Computed values

formula & system & functional & remark & result \\
\hline
BF3 adsorbed on amorphous Al2O3 with 7.2 F per nm² & coverage 0.90 per nm², intact & rev-vdW-DF2//r2SCAN+rVV10 & not checked against measurements; one small patch, and a learned potential made the glass; the surface is metastable, as it has a lower form; a bond of the surface opens & adsorption energy (negative if bound) -1.20 eV \\
SiH3(NMe2) adsorbed on Si(111), with one H on each top Si atom & coverage 0.87 × 10¹⁴ cm⁻², molecular state & RPBE-D3//r2SCAN+rVV10 & not checked against measurements & adsorption energy (negative if bound) -0.31 eV \\
MeNH2 adsorbed on bare Ru(0001) & coverage 0.99 × 10¹⁴ cm⁻², molecular state & RPBE & the same calculation in r2SCAN+rVV10 missed its lab check & adsorption energy (negative if bound) -0.68 eV \\
Hf(OEt)4 adsorbed on Mo(110), with half a layer of O in threefold hollows (2×1) & coverage 0.55 per nm², intact & r2SCAN+rVV10 & not checked against measurements; counts from the monomer, though the vapour can be largely dimers & adsorption energy (negative if bound) -3.18 eV \\
trifluoroacetylacetone (enol) adsorbed on hydroxylated monoclinic HfO2(-111), with 2.3 terminal OH and 2.3 bridging OH per nm² & coverage 0.76 × 10¹⁴ cm⁻², molecular state & rev-vdW-DF2//r2SCAN+rVV10 & not checked against measurements; at best metastable, as a reacted form is lower in r2SCAN+rVV10 & adsorption energy (negative if bound) -1.05 eV \\
acetylacetone (enol) adsorbed on α-cristobalite SiO2(101) with 4.9 Si-CH3 per nm² & coverage 0.61 × 10¹⁴ cm⁻², molecular state & rev-vdW-DF2//r2SCAN+rVV10 & not checked against measurements; at best metastable, as a reacted form is lower in r2SCAN+rVV10 & adsorption energy (negative if bound) -0.35 eV \\
HNEtMe adsorbed on β-Si3N4(0001) with 6.0 NH2 and 6.0 NH per nm² & coverage 0.67 × 10¹⁴ cm⁻², molecular state & ωB97M-V//r2SCAN+rVV10 & not checked against measurements & adsorption energy (negative if bound) -0.44 eV \\
CH$_{3}$OH adsorbed on the Al-terminated Al$_{3}$Ta(110) surface & - & rev-vdW-DF2 & this method missed its lab check & adsorption energy (negative if bound) -0.74 eV; formation energy (against CH4(g), H2O(g) and H2(g)) 0.43 eV \\
SiH$_{2}$Cl$_{2}$/anatase-TiO$_{2}$(101), clean surface & coverage 0.86 × 10¹⁴ cm⁻², molecular state & RPBE-D3//r2SCAN+rVV10 & not checked against measurements; at best metastable, as a reacted form is lower in r2SCAN+rVV10 & adsorption energy (negative if bound) -0.56 eV \\
TiBr$_{4}$ on Si$_{0.5}$Ge$_{0.5}$(100)-(2×1):H, one H on every dimer atom & coverage 0.82 × 10¹⁴ cm⁻², molecular state & r2SCAN+rVV10 & not checked against measurements; one random arrangement of the alloy & adsorption energy (negative if bound) -0.42 eV \\